rhombohedral Ca2Al7 (R-3m, #166); r2SCAN meta-GGA; energy of formation -0.22 eV per atom
Ba4Sn11OsO16 (P1), (011) surface; r2SCAN meta-GGA; surface energy 0.40 J/m²
YB2C2 (P4/mbm); GGA-PBEsol; energy of formation -0.49 eV per atom
tetragonal TlDyTe4 (P4/nbm, #125); HSE06 hybrid DFT (remark: 4f levels left out); computed band gap 0.50 eV